Simulation summary

NiHfAs2 [Pnma], (001) slab, film 6.5 angstroms in thickness | DFT (LDA) (remark: doubtful: it includes the strain energy of another functional's geometry) | surface energy σ: 1.5 J/m^2
Nb2RuAl3 [P63/mmc], (10-10) slab, film 13.4 angstroms in thickness | MACE-MPA-0 (machine-learned potential) | surface energy σ: 1.8 J/m^2
SrMg2Rh [Cmcm], (001) slab, film 12.0 angstroms in thickness | DFT (LDA) (remark: doubtful: it includes the strain energy of another functional's geometry) | surface energy σ: 0.8 J/m^2
YNbSi [I4/mmm], (100) slab, film 3.9 angstroms in thickness | DFT (PBEsol) | surface energy σ: 1.9 J/m^2
Y2Zn6Ge3 [P-62m], (10-10) surface, 6.5 Å film | DFT (r2SCAN) | surface energy σ: 1.1 J/m^2
W6Ni7 [R-3m], (10-11) slab, film 8.0 angstroms in thickness | vdW-DF3-opt1 (remark: doubtful: it includes the strain energy of another functional's geometry) | surface energy σ: 3.3 J/m^2
PtSbSe [Pmn21], (010) slab, film 10.3 angstroms in thickness | PET-OMat-S (machine-learned potential) | surface energy σ: 1.1 J/m^2
Pd3CuGa2 [P4/mmm], (110) slab, film 8.8 angstroms in thickness | PET-OMat-S (machine-learned potential) | surface energy σ: 0.9 J/m^2
Pd2Se3 [Pbcn], (010) slab, film 9.8 angstroms in thickness | HSEsol (remark: doubtful: it includes the strain energy of another functional's geometry) | surface energy σ: 0.6 J/m^2
ScAlGe [Cmcm], (010) slab, film 9.8 angstroms in thickness | hybrid DFT (HSE06) (remark: doubtful: it includes the strain energy of another functional's geometry) | surface energy σ: 1.4 J/m^2
L12 NbRh3, (311) slab, film 3.5 angstroms in thickness | DFT (r2SCAN) | surface energy σ: 2.9 J/m^2
Nb11W [Immm], (001) surface, 14.7 Å film | DFT (PBEsol) | surface energy σ: 2.6 J/m^2
SrInP [Pnma], (100) surface, 14.8 Å film | DFT (r2SCAN) | surface energy σ: 0.8 J/m^2
Mg5Zn [P-6m2], (11-20) surface, 4.7 Å film | DFT (LDA) (remark: doubtful: it includes the strain energy of another functional's geometry) | surface energy σ: 1.0 J/m^2
Ca2BiF [P4/nmm], (001) slab, film 8.8 angstroms in thickness | r²SCAN+D3(BJ)-ATM+SOC | surface energy σ: 0.6 J/m^2
MgBi2O6 [P42/mnm], (001) slab, film 4.9 angstroms in thickness | LAK (remark: doubtful: it includes the strain energy of another functional's geometry) | surface energy σ: 1.7 J/m^2
ordered Zr0.5Ti0.5Si0.5Ge0.5 [Pm], (010) slab, film 9.2 angstroms in thickness | PET-OMat-S (machine-learned potential) | surface energy σ: 1.6 J/m^2
ThPtAl [P-62m], (10-10) slab, film 6.2 angstroms in thickness | DFT (r2SCAN) | surface energy σ: 1.6 J/m^2
Mn3Zn2Ga2 [C2/m], (100) slab, film 13.4 angstroms in thickness | PET-OMat-S (machine-learned potential) | surface energy σ: 1.2 J/m^2
NbMo4 [I4/m], (110) surface, 15.0 Å film | DFT (PBEsol) | surface energy σ: 3.4 J/m^2
MoCo3Ni4 [I4/mmm], (100) surface, 6.9 Å film | DFT (PBEsol) (remark: doubtful) | surface energy σ: 2.9 J/m^2
Nb4SnC2S [P-6m2], (11-20) slab, film 8.1 angstroms in thickness | r²SCAN+SOC (remark: doubtful: it includes the strain energy of another functional's geometry) | surface energy σ: 2.1 J/m^2
Tl2Se5 [C2/m], (110) slab, film 12.3 angstroms in thickness | hybrid DFT (HSE06) | surface energy σ: 0.1 J/m^2
Cs2CaF4 [I4/mmm], (001) surface, 22.1 Å film | hybrid DFT (HSE06) | surface energy σ: 0.1 J/m^2
Ag2SnS2Se [Cmc21], (100) surface, 12.2 Å film | hybrid DFT (HSE06) | surface energy σ: 0.1 J/m^2
YNi2SiP [I4mm], (100) slab, film 7.7 angstroms in thickness | DFT (PBEsol) | surface energy σ: 1.9 J/m^2
Cd5ZnO6 [C2/m], (010) slab, film 14.7 angstroms in thickness | HISS | surface energy σ: 1.4 J/m^2
WPt3 [P63/mmc], (10-10) slab, film 9.5 angstroms in thickness | PET-MAD-S 1.6 (machine-learned potential) | surface energy σ: 1.8 J/m^2
CoPdNi3 [R3m], (11-20) slab, film 5.1 angstroms in thickness | DFT (r2SCAN) | surface energy σ: 2.1 J/m^2
LaAu2Zn2 [I4/mmm], (100) slab, film 8.2 angstroms in thickness | DFT (r2SCAN) | surface energy σ: 1.1 J/m^2
BaMg2PtAu [I4mm], (100) slab, film 6.6 angstroms in thickness | PET-MAD-S 1.6 (machine-learned potential) | surface energy σ: 0.9 J/m^2
Ir2Pt [Cmcm], (001) surface, 9.6 Å film | DFT (LDA) (remark: doubtful: it includes the strain energy of another functional's geometry) | surface energy σ: 3.1 J/m^2